* ZrSSe (#74): PET-OMat-S (machine-learned potential) V/N 25.2 Å^3/atom
* ordered BeBr1.5Cl0.5 (#8): r²SCAN+rVV10 m_e* 0.55 m₀
* ordered Mg0.2Zn0.8Te (11-20) (#160), t_film = 6.6 Å: PBE average distance from each atom to its closest neighbor 2.645 Å, slab thickness between the outermost nuclei 4.992 Å, minimum nearest-neighbour distance 2.611 Å
* WCrGe2Si2 (Amm2), As substituting for Si (next to 3 Cr, 5 Ge and 2 W), 1 in 12: r²SCAN+rVV10 N(E) within ~0.4 eV of E_F 0.194 states/eV per atom
* ordered Si0.5Ge0.25Sn0.25 (#160), neutral antisite Si on the Ge sublattice (Si_{Ge}), supercell of 28 atoms: HSE06 theoretical largest eigenvalue gap in the neighborhood of the Fermi level 0.665 eV, theoretical gap between the highest occupied and lowest unoccupied levels 0.665 eV
* TiSi2TaC4 (#156), vanadium incorporated on the Ti sublattice, on 1 of 4 sublattice sites: RPBE (remark: doubtful: it includes the strain energy of another functional's geometry) ΔE_sub 0.76 eV
* Mg6TeSeO12 (#148): MACE-MPA-0 (machine-learned potential) E_f -2.19 eV/atom
* lanthanum dicarbide, thin film exposing the (001) face, about 13 Å thick, with iodine in place of the outermost carbon: PBE E_vac − E_F 2.78 eV
* ordered Sn0.5Ge0.25Si0.25 (#156): GFN1-xTB (tight binding) shear modulus (VRH average) 16.12 GPa, Young's modulus (Voigt–Reuss–Hill average) 44.13 GPa, C11 72.13 GPa, C12 48.11 GPa, C13 39.83 GPa, C33 111.5 GPa
* Ga2Te2S (Cc): PBE (remark: doubtful) ε(0) 13.8
* ordered W0.5Mo0.5N (#194), C incorporated on the N sublattice (C_{N}), on 1 of 16 sublattice sites: LDA (remark: doubtful: it includes the strain energy of another functional's geometry) ΔE_sub 0.84 eV
* MgZn5Al4N8 (C2): r2SCAN hole effective mass (harmonic mean over directions) 1.338 m₀